First-principles data

With HISS, we obtain for N on O's site in amorphous In-Zn oxide (In:Zn = 1:1) (remark: a learned potential made the glass; not checked against measurements, and a related check on crystals missed; a single hole may be bound too weakly) a standard deviation over sites of the effective correlation energy U of 0.72 eV.